Simulation summary

C4HP5 (P2_1/c) | rVV10 (remark: without LO-TO splitting) | highest zone-center phonon frequency: 2234 cm-1
Mo2Ta (Fd-3m) | MACE-MPA-0 (machine-learned potential) (remark: without LO-TO splitting) | highest zone-center phonon frequency: 220 cm-1
Pt6SnW (P4/mmm) | DFT-PBEsol (remark: without LO-TO splitting) | highest zone-center phonon frequency: 181 cm-1
CuGeSe2 (R-3m) | PET-OMAD-S (machine-learned potential) (remark: without LO-TO splitting) | highest zone-center phonon frequency: 195 cm-1
Al2In2P3Sb (Cm) | DFT-PBEsol (remark: without LO-TO splitting) | highest zone-center phonon frequency: 423 cm-1
OSn3Zr (Pm-3m) | DFT-PBEsol (remark: without LO-TO splitting) | highest zone-center phonon frequency: 224 cm-1
Pt7W (I4/mmm) | EAM (force field) (remark: without LO-TO splitting) | highest zone-center phonon frequency: 157 cm-1
AgCdY (C2/m) | DFT-r2SCAN (remark: doubtful: it relaxed to a cell whose proportions differ from the given one's by over 8%; without LO-TO splitting) | highest zone-center phonon frequency: 165 cm-1